{"formula": "amorphous InGaZnO4", "case": "O atom (bonded to 1 In, 1 Ga and 1 Zn; 2.48 Å from the defect) at interstitial H (charge -1; as H on metal; nearest metals Zn at 1.6 Å, Zn at 1.7 Å, Zn at 3.0 Å, Ga at 3.1 Å and Zn at 3.2 Å)", "xc": "HSE06 on r2SCAN geometries", "remark": "such values missed their lab check; a learned potential made the glass; usually not the lowest form at this charge", "quadrupole coupling C_Q of ¹⁷O [MHz]": 4.14}
{"formula": "amorphous In-Ga-Zn oxide (In:Ga:Zn = 4:1:1)", "case": "O atom (bonded to 2 In and 1 Ga; 3.83 Å from the defect) at interstitial H (charge -1; as H on metal; nearest metals In at 1.9 Å, In at 2.0 Å, Ga at 2.8 Å, In at 3.0 Å and In at 3.1 Å)", "xc": "LAK on r2SCAN geometries", "remark": "such values missed their lab check; a learned potential made the glass; usually not the lowest form at this charge", "quadrupole coupling C_Q of ¹⁷O [MHz]": 4.95}
{"formula": "amorphous gallium zinc oxide with an atomic Ga:Zn ratio of 1:2", "case": "O atom (bonded to 2 Ga and 1 Zn; 2.38 Å from the defect) at an O vacancy (charge +2; the missing O was bonded to 4 Zn; nearest metals Zn at 2.2 Å, Zn at 2.6 Å, Zn at 3.0 Å, Ga at 3.1 Å and Zn at 3.2 Å)", "xc": "HSE06 on r2SCAN geometries", "remark": "such values missed their lab check; a learned potential made the glass", "quadrupole coupling C_Q of ¹⁷O [MHz]": 4.28}
{"formula": "amorphous gallium zinc oxide with an atomic Ga:Zn ratio of 5:1", "case": "O atom (bonded to 2 Ga at 1.80 to 1.82 Å), sample 2, generated by quenching, no defect introduced", "xc": "r2SCAN with semicore states", "remark": "such values missed their lab check; a learned potential made the glass", "quadrupole coupling C_Q of ¹⁷O [MHz]": 4.93}
{"formula": "non-crystalline In–Ga–Zn oxide with [In]:[Ga]:[Zn] = 10:1:1", "case": "O atom (bonded to 4 In; 3.02 Å from the defect) at an O vacancy (charge +2; the missing O was bonded to 4 In; nearest metals In at 2.3 Å, In at 2.4 Å, In at 2.4 Å, In at 2.8 Å and In at 3.4 Å)", "xc": "HSE06 on r2SCAN geometries", "remark": "such values missed their lab check; a learned potential made the glass", "quadrupole coupling C_Q of ¹⁷O [MHz]": 1.82}
{"formula": "amorphous In-Ga-Zn oxide (In:Ga:Zn = 2:1:1)", "case": "O atom (bonded to 2 In and 1 Ga; 2.81 Å from the defect) at interstitial H (charge +1; as a hydroxyl; nearest metals Ga at 2.4 Å, In at 2.7 Å, In at 2.8 Å, Ga at 2.9 Å and Zn at 3.0 Å)", "xc": "r2SCAN meta-GGA", "remark": "such values missed their lab check; a learned potential made the glass", "quadrupole coupling C_Q of ¹⁷O [MHz]": 5.02, "field-gradient asymmetry η": 0.87}
{"formula": "non-crystalline In–Ga–Zn oxide with [In]:[Ga]:[Zn] = 1:3:2", "case": "O atom (bonded to 2 In and 1 Ga; 3.56 Å from the defect) at interstitial H (charge -1; as a hydroxyl; nearest metals Zn at 2.5 Å, In at 2.7 Å, Ga at 2.8 Å, In at 2.8 Å and In at 3.0 Å)", "xc": "LAK on r2SCAN geometries", "remark": "such values missed their lab check; a learned potential made the glass; metals trap two of the electrons, and in HSE06 such forms are almost never as stable as charge +1; includes a lasting rearrangement of the glass", "quadrupole coupling C_Q of ¹⁷O [MHz]": 5.44}
{"formula": "non-crystalline In–Ga–Zn oxide with [In]:[Ga]:[Zn] = 2:1:3", "case": "O atom (bonded to 1 In and 2 Zn; 2.87 Å from the defect) at an O vacancy holding two H (charge +2; as one H on metal and a hydroxyl; the missing O was bonded to 1 In and 2 Zn; nearest metals Zn at 1.9 Å, In at 2.2 Å, Zn at 2.4 Å, In at 3.1 Å and Zn at 3.6 Å)", "xc": "HSE06 on r2SCAN geometries", "remark": "such values missed their lab check; a learned potential made the glass; the sign means little, as η is near 1", "quadrupole coupling C_Q of ¹⁷O [MHz]": 2.35}
{"formula": "amorphous In2O3", "case": "O atom (bonded to 3 In; 2.49 Å from the defect) at interstitial H (charge -1; as H on metal; nearest metals In at 2.0 Å, In at 2.0 Å, In at 2.6 Å, In at 2.8 Å and In at 3.4 Å)", "xc": "r2SCAN meta-GGA", "remark": "such values missed their lab check; a learned potential made the glass; usually not the lowest form at this charge", "quadrupole coupling C_Q of ¹⁷O [MHz]": 6.48, "field-gradient asymmetry η": 0.59}
{"formula": "non-crystalline In–Ga–Zn oxide with [In]:[Ga]:[Zn] = 5:1:6", "case": "O atom (bonded to 3 In and 1 Zn; to 3 In without the defect; 3.20 Å from the defect) at interstitial H (charge -1; as a hydroxyl; nearest metals Zn at 2.4 Å, Zn at 2.5 Å, In at 2.5 Å, Zn at 2.5 Å and In at 2.9 Å)", "xc": "HSE06 on r2SCAN geometries", "remark": "such values missed their lab check; a learned potential made the glass; metals trap two of the electrons, and in HSE06 such forms are almost never as stable as charge +1; includes a lasting rearrangement of the glass; the sign means little, as η is near 1", "quadrupole coupling C_Q of ¹⁷O [MHz]": 3.02}
{"formula": "non-crystalline In–Ga–Zn oxide with [In]:[Ga]:[Zn] = 2:2:1", "case": "O atom (bonded to 2 In, 1 Ga and 1 Zn; 3.86 Å from the defect) at interstitial H (charge -1; as a hydroxyl; nearest metals Ga at 2.4 Å, In at 2.6 Å, In at 2.6 Å, In at 2.6 Å and In at 2.9 Å)", "xc": "LAK on r2SCAN geometries", "remark": "such values missed their lab check; a learned potential made the glass; it may ionize in a larger cell; metals trap two of the electrons, and in HSE06 such forms are almost never as stable as charge +1", "quadrupole coupling C_Q of ¹⁷O [MHz]": 1.98}
{"formula": "amorphous indium gallium oxide with an atomic In:Ga ratio of 1:1", "case": "O atom (bonded to 1 In and 3 Ga at 1.90 to 2.16 Å), sample 3, generated by quenching, no defect introduced", "xc": "HSE06 on r2SCAN geometries", "remark": "such values missed their lab check; a learned potential made the glass", "quadrupole coupling C_Q of ¹⁷O [MHz]": 2.11}
{"formula": "non-crystalline In–Ga–Zn oxide with [In]:[Ga]:[Zn] = 1:4:1", "case": "O atom (bonded to 3 Ga; 2.45 Å from the defect) at an O vacancy holding one H (charge -1; as H on metal; the missing O was bonded to 3 Ga; nearest metals Ga at 1.5 Å, Ga at 1.6 Å, Ga at 2.1 Å, Ga at 2.7 Å and Ga at 3.4 Å)", "xc": "r2SCAN meta-GGA", "remark": "such values missed their lab check; a learned potential made the glass; metals trap two of the electrons, and in HSE06 such forms are almost never as stable as charge +1", "quadrupole coupling C_Q of ¹⁷O [MHz]": 5.57, "field-gradient asymmetry η": 0.23}
{"formula": "amorphous gallium zinc oxide with an atomic Ga:Zn ratio of 1:1", "case": "O atom (bonded to 2 Ga and 2 Zn; 3.84 Å from the defect) at interstitial H (charge +1; as a hydroxyl; nearest metals Ga at 2.2 Å, Zn at 2.4 Å, Zn at 2.5 Å, Zn at 2.6 Å and Ga at 2.7 Å)", "xc": "LAK on r2SCAN geometries", "remark": "such values missed their lab check; a learned potential made the glass", "quadrupole coupling C_Q of ¹⁷O [MHz]": 2.08}
{"formula": "amorphous In-Ga-Zn oxide (In:Ga:Zn = 5:1:3)", "case": "O atom (bonded to 2 In and 2 Zn; 3.68 Å from the defect) at interstitial H (charge +1; as a hydroxyl; nearest metals Zn at 2.4 Å, In at 2.6 Å, Ga at 2.6 Å, In at 2.8 Å and In at 3.1 Å)", "xc": "HSE06 on r2SCAN geometries", "remark": "such values missed their lab check; a learned potential made the glass; the sign means little, as η is near 1", "quadrupole coupling C_Q of ¹⁷O [MHz]": -1.74}
{"formula": "amorphous Ga2O3", "case": "O atom (bonded to 3 Ga at 1.81 to 1.88 Å), sample 1, generated by quenching, no defect introduced", "xc": "r2SCAN with semicore states", "remark": "such values missed their lab check; a learned potential made the glass", "quadrupole coupling C_Q of ¹⁷O [MHz]": 5.09}